DFT results

| Formula | Space group | System | experiment | Functional | Remark | Work function Φ [eV] |
|---|---|---|---|---|---|---|
| monoclinic TiPdSi<sub>2</sub> (001) | P2<sub>1</sub>/m | 13.7 Å film | - | GGA-PBEsol | - | 4.95 |
| hexagonal CoAg (11-20) | P-6m2 | 9.3 Å film | - | GGA-PBEsol | - | 4.35 |
| orthorhombic SrAg<sub>2</sub> (110) | Imma | 6.0 Å film | - | GGA-PBEsol | - | 3.28 |
| rhombohedral Cu<sub>5</sub>Zn<sub>2</sub> (11-20) | R-3m | 3.9 Å film | - | GGA-PBEsol | - | 3.79 |
| monoclinic TiPtSTe<sub>3</sub> | Pm | sheet, 1 layer | - | r2SCAN+rVV10 | doubtful | 4.47 |
| C40 TaSi2 | P6222 | (0001) surface, 11.0 Å film | TaSi2 (P6222): work function 4.71 eV (298 K) | GGA-PBE | - | 4.20 |
| tetragonal ZrVC<sub>2</sub> (110) | P4/mmm | 6.7 Å film | - | GGA-PBEsol | - | 3.43 |
| PtSe2 | - | I substituting for Se in a sheet, 1 in 24 | - | GGA-PBE | doubtful | 4.45 |
| NbSe<sub>2</sub> | - | sheet | - | DFT-LDA | - | 5.80 |
| monoclinic YCI | C2/m | sheet, 2 layers | - | PBE+D3(BJ) | - | 4.36 |
| MgSc<sub>2</sub>Al | - | (110) film, about 7 Å thick | - | GGA-PBE | doubtful: the cell isn't fully relaxed | 4.15 |
| rhombohedral As<sub>3</sub>P (10-11) | R-3m | 10.8 Å film | - | DFT-LDA | - | 4.75 |
| Ni<sub>4</sub>GeSi | - | (010) film, about 10 Å thick (on the ordered crystal's own axes), with Pt for the outermost Ge | - | GGA-PBEsol | - | 5.00 |
| trigonal PtNiTe<sub>2</sub> (10-10) | P-3m1 | 3.6 Å film | - | optB88-vdW | doubtful | 4.46 |
| monoclinic Ba<sub>3</sub>Cd<sub>2</sub>Sb<sub>4</sub> (010) | C2/m | 9.9 Å film | - | TPSS | doubtful | 3.29 |
| B31 NiSi (001) | - | 5.5 Å film | NiSi (Pnma): work function 4.82 eV | GGA-PBE | - | 4.11 |